DFT results

We ran DFT-PBEsol on YGa2AlN4 [Pm] and found that its lattice constant a is 5.198 Å, its b lattice parameter is 3.304 Å, its lattice parameter c is 5.853 Å, its mass per unit volume is 5.144 g/cm3, its nearest-neighbor distance averaged over all atoms is 1.942 Å and its mean Y–neighbor distance (4 nearest neighbors) is 2.197 Å.

We ran DFT-PBE on the Ge(P) defect (site 2 of 2) in Na3BP2 [P2_1/c] (1 of 8 replaced) and found that its substitutional energy is 2.1 eV.